Computed values

orthorhombic HfV2Mo3Si3 (Amm2, orthorhombic) by MACE-MPA-0 (machine-learned potential) -> volume per atom 15 Å³ per atom
rhombohedral Co2Ni4Al9 (R3, rhombohedral) by DFT-PBEsol -> volume per atom 13 Å³ per atom
cubic Ag3VSe4 (P-43m, cubic) by SCAN+rVV10 -> volume per atom 28 Å³ per atom
Th4CuAg3As4O4 (I-42m) by DFT-PBEsol -> volume per atom 17 Å³ per atom